{"compound": "Ba6Sb3O", "space_group": "Cmc21", "method": "r2SCAN+rVV10", "Js [T]": 0.024, "spin polarisation at the Fermi level [%]": 64}
{"compound": "LiCdMnCl6", "space_group": "P42nm", "method": "r2SCAN+U", "enthalpy of formation [eV atom⁻¹]": -1.43}
{"compound": "MoIrPt2", "space_group": "Pmm2", "method": "r2SCAN", "mean Bader basin volume V_Bader of Mo [Å3]": 12.3, "mean Bader basin volume V_Bader of Ir [Å3]": 15.7, "mean Bader basin volume V_Bader of Pt [Å3]": 15.9}
{"compound": "BaSm2NiO5", "space_group": "Immm", "method": "r2SCAN+U", "E(VB) − E(VB−1) in the spin channel of the valence-band maximum [eV]": 0.27}
{"compound": "MgTa2Ru5B2", "space_group": "P4/mbm", "method": "r2SCAN", "mean atomic volume [Å³/atom]": 12.9}
{"compound": "WRu5Si4", "space_group": "P4/mmm", "method": "r2SCAN", "400–700 nm absorption cross section per volume of a sphere in water in the small-particle limit [μm²/μm³]": 9.9, "700–1350 nm absorption cross section per volume of a sphere in water in the small-particle limit [μm²/μm³]": 7.7}
{"compound": "Rb4OBr2", "space_group": "I4/mmm", "method": "r2SCAN+rVV10", "energy above the hull (EAH) [meV per atom]": 17, "cohesive energy Ec [eV atom⁻¹]": 2.92, "ρ_calc [g/cm^3]": 3.47}
{"compound": "Na2GeP2", "space_group": "Ibam", "method": "r2SCAN", "size of the Ge NMR quadrupolar coupling CQ [MHz]": 6.94, "max. NQR freq. (Ge) [MHz]": 1.07, "Vzz(P) [×10²¹ V/m²]": -8.60, "P quadrupolar asymmetry parameter ηQ": 0.90}